Simulation summary

Mg-Pd-Cu-Ga compound MgPdCuGa (F4̄3m) by rVV10+SOC → density of states within about 0.2 eV of the Fermi level 0.314 states/eV per atom, mean Fermi velocity 10.63 10⁵ m/s, shear modulus (Hill average) 27.90 GPa, Young's modulus (Hill average) 76.67 GPa, elastic constant C11 113.9 GPa, elastic constant C12 94.80 GPa
Sc2PdAg (P4/mmm) by HSE06 hybrid DFT → density of states within about 0.2 eV of the Fermi level 0.574 states/eV per atom, mean Fermi velocity 6.445 10⁵ m/s, shear modulus (Hill average) 36.72 GPa, Young's modulus (Hill average) 97.84 GPa, elastic constant C11 147.6 GPa, elastic constant C12 73.21 GPa
W-Ni-Cu compound WNi₂Cu (P4/mmm) by DFT (PBEsol) → density of states within about 0.2 eV of the Fermi level 0.574 states/eV per atom, mean Fermi velocity 4.111 10⁵ m/s, shear modulus (Hill average) 95.71 GPa, Young's modulus (Hill average) 252.3 GPa, elastic constant C11 385.8 GPa, elastic constant C12 141.7 GPa
Zn-Au compound ZnAu₃ (Pm3̄m) by DFT-LDA → density of states within about 0.2 eV of the Fermi level 0.326 states/eV per atom, mean Fermi velocity 10.09 10⁵ m/s, shear modulus (Hill average) 22.72 GPa, Young's modulus (Hill average) 65.36 GPa, elastic constant C11 194.2 GPa, elastic constant C12 167.2 GPa
silver fluoride AgF₂ (P2₁/c) by DFT (PBEsol) → density of states within about 0.2 eV of the Fermi level 0.440 states/eV per atom
VRh (P4/mmm), on the lattice of VPt by DFT (PBEsol) → density of states within about 0.2 eV of the Fermi level 1.211 states/eV per atom, mean Fermi velocity 4.334 10⁵ m/s, largest spin moment on one atom 0.000 μB
Ti-Pt compound Ti₂Pt₃ (C2/m) by vdW-DF3-opt1 → density of states within about 0.2 eV of the Fermi level 0.861 states/eV per atom
Rb2In2PbSn (P4mm), +1.8% shear strain between [001] and [110] by DFT (PBEsol) (remark: doubtful) → density of states within about 0.2 eV of the Fermi level 0.199 states/eV per atom